First-principles data

Formula; Symmetry; Theory; N(E) within ~0.4 eV of EF [states/eV per atom]
Ru3CuAl8; C2/m; PBEsol; 0.258
Ca8As5S; I-4; HSE06; 0.406